Computed values

orthorhombic CaMgNb₂B₈ (space group Immm, no. 71) by GGA-PBEsol (remark: without LO-TO splitting) => top zone-centre optical mode 882 cm^-1